Simulation summary

YSi8O (space group R-3m) by DFT-r2SCAN → density 2.84 g/cm³, energy above competing phases 12 meV/atom, cohesive energy 5.13 eV/atom